First-principles data

Q: What does GGA-PBEsol give for the (001) surface of delta-titanium nitride (10.5 Å film)?
A: The surface energy is 1.46 J/m2.

Task: estimate the PET-OMat-S (machine-learned potential) result for the (110) surface of rock-salt sodium chloride (7.9 Å film).
Answer: surface energy 0.31 J/m2
In experiments on NaCl (Fm-3m), the surface energy is 0.3 J/m² (single crystal).

Task: estimate the r²SCAN+rVV10 result for the (100) surface of NiCo2Si6 (I4/mmm) (7.5 Å film) (remark: doubtful: it includes the strain energy of another functional's geometry).
Answer: surface energy 2.07 J/m2

Task: estimate the LDA result for the (110) surface of Al2AgCo (P4/mmm) (6.0 Å film) (remark: doubtful: it includes the strain energy of another functional's geometry).
Answer: surface energy 1.76 J/m2

Q: What does GGA-PBEsol give for the (010) surface of Ga3InP4 (Cm) (9.8 Å film)?
A: The surface energy is 0.80 J/m2.

Q: What does r²SCAN give for the (010) surface of Sc2In3AlN6 (C2/m) (14.4 Å film)?
A: The surface energy is 2.05 J/m2.

Q: What does GGA-PBEsol give for the (100) surface of CoCuO4 (Cmmm) (9.1 Å film)?
A: The surface energy is 0.96 J/m2.

Q: What does PET-OMat-S (machine-learned potential) give for the (0001) surface of corundum-type vanadium sesquioxide (R-3c) (7.2 Å film)?
A: The surface energy is 1.31 J/m2.

Q: What does revTPSS give for the (001) surface of α-strontium disilicide (9.7 Å film) (remark: doubtful: it includes the strain energy of another functional's geometry)?
A: The surface energy is 0.91 J/m2.

Q: What does GGA-PBE give for the (110) surface of CoCr (P4/mmm) (5.2 Å film) (remark: doubtful: it includes the strain energy of another functional's geometry)?
A: The surface energy is 3.29 J/m2.

Task: estimate the GGA-PBE result for the (111) surface of L12 Fe3Pt (Pm-3m) (6.4 Å film) (remark: doubtful: it includes the strain energy of another functional's geometry).
Answer: surface energy 2.04 J/m2

Task: estimate the MACE-MPA-0 (machine-learned potential) result for the (10-10) surface of Hf2CO (R-3m) (3.8 Å film).
Answer: surface energy 2.12 J/m2

Q: What does GGA-PBE give for the (110) surface of zinc-blende gallium bismuthide (F-43m) (6.7 Å film) (remark: doubtful: it includes the strain energy of another functional's geometry)?
A: The surface energy is 0.33 J/m2.

Q: What does MACE-MPA-0 (machine-learned potential) give for the (111) surface of NiSi2 (Fm-3m) (12.4 Å film)?
A: The surface energy is 1.14 J/m2.

Q: What does MACE-MPA-0 (machine-learned potential) give for the (010) surface of NbTiO4 (Cmmm) (13.4 Å film)?
A: The surface energy is 0.43 J/m2.

Task: estimate the PET-OMat-S+D3(BJ) (machine-learned potential) result for the (10-10) surface of LiMgP (P-62m) (17.0 Å film).
Answer: surface energy 1.35 J/m2